Calculated properties

compound  space group  case  functional  strain energy Es [meV per atom]  mean biaxial stress (tension positive) [GPa]
BaSr2CaSe4  Cmmm  +0.75% biaxial strain in the (010) plane  PET-OMAD-S (machine-learned potential)  1.093  0.773